Computed values

PBEsol run on MgPb(100) surface (Pmma), slab thickness = 10.7 Å finished: calculated band gap = 0.0 eV
r2SCAN run on diniobium pentoxide(010) surface (Pmmn), slab thickness = 6.4 Å finished: electron affinity = 3.7 eV [expt.: Nb2O5 (phase not stated): electron affinity 4.33 eV]